When BaZn(10$\bar{1}$0) [P6$_{3}$/mmc, No. 194] (thickness t = 12.0 Å) is calculated with HSE06 (remark: doubtful: it includes the strain energy of another functional's geometry), the γ$_{surf}$ is 0.53 J m⁻².

When the neutral V$_{Fe}$ defect in Fe$_{2}$PtNi [I4/mmm, No. 139] (simulation box of 32 atoms) is calculated with HISS, the electronic DOS in a window of about ±0.4 eV centered on the Fermi energy is 0.282 states/eV per atom, the spin polarisation near the Fermi level is -40.29 % and the maximum atom-resolved spin moment is 3.560 Bohr magnetons.

When La$_{6}$SbTe$_{3}$S$_{2}$(010) [C2/m, No. 12] (thickness t = 13.0 Å) is calculated with PBEsol, the γ$_{surf}$ is 0.93 J m⁻².

When La$_{3}$TlC [Pm$\bar{3}$m, No. 221] is calculated with r2SCAN+SOC, the electronic DOS in a window of about ±0.4 eV centered on the Fermi energy is 0.642 states/eV per atom.